Calculated properties

a-InGaZnO$_{4}$ cooled at a rate of 270 × 10¹² K/s, Ga atom (bonded to 4 O; 2.49 Å from the defect) at interstitial H (charge -1; as a hydroxyl; nearest metals Ga at 2.5 Å, Zn at 2.6 Å, Ga at 2.6 Å, In at 2.8 Å and Ga at 3.0 Å) | LAK on r2SCAN geometries (remark: such values missed their lab check; a learned potential made the glass; metals trap two of the electrons, and in HSE06 such forms are almost never as stable as charge +1; includes a lasting rearrangement of the glass; the sign means little, as η is near 1) | C_Q(⁷¹Ga) -22.1 MHz